With r2SCAN on r2SCAN+rVV10 geometries, we obtain for an F atom (bonded to Si of the surface; one of 2 alike) of reacted octafluorocyclobutane (split into C4F6 (with no bond to the surface) and 2 × F (on Si)) on pristine p(2×2)-reconstructed Si(100) with buckled dimers (at a coverage of 0.85/nm²) (remark: other products may be lower) a Bader charge of F (ground state) of -0.86 e, a Bader charge of F (with the core hole, counting its charge) of -0.05 e, an adsorbate's gain of Bader electrons with the core hole (which overstates the charge transfer) of 0.18 and a range of the initial-state F 1s shifts over the like atoms (highest less lowest) of 0.34 eV.
Calculations on an F atom (bonded to C; one of 6 alike) of intact adsorbed octafluorocyclobutane on monoclinic HfO2(-111) hydroxylated to 2.3 bridged and 2.3 terminal OH groups/nm² (at a coverage of 0.76/nm²) with r2SCAN on r2SCAN+rVV10 geometries yield a Bader charge of F (ground state) of -0.65 e, a Bader charge of F (with the core hole, counting its charge) of 0.08 e, an adsorbate's gain of Bader electrons with the core hole (which overstates the charge transfer) of 0.07 and a range of the initial-state F 1s shifts over the like atoms (highest less lowest) of 0.28 eV.
Calculations on an F atom (bonded to In of the surface) of reacted F2 (split into F (on P) and F (on In)) on InP(110) (clean surface) (at a coverage of 0.68/nm²) with r2SCAN on r2SCAN+rVV10 geometries (remark: other products may be lower) yield a Bader charge of F (ground state) of -0.74 e, a Bader charge of F (with the core hole, counting its charge) of 0.00 e and an adsorbate's gain of Bader electrons with the core hole (which overstates the charge transfer) of 0.25.
Calculations on an added fluorine atom in amorphous TaN (in one cell, at the most stable site, with nearby atoms Ta 2.16, Ta 2.16, N 2.50 Å away) with r2SCAN (remark: a learned potential made the glass) yield a Bader charge of F of -0.80 e, a rough partial volume of F of 2.9 Å³ and a largest displacement of a host atom (one of N) of 0.17 Å.